First-principles data

Co-Cu compound Co2Cu (space group P-3m1) by EAM (force field) => incompressibility 151 GPa
Sr3Ca3Zn2 (space group P2/m) by PET-OMat-S (machine-learned potential) => incompressibility 18 GPa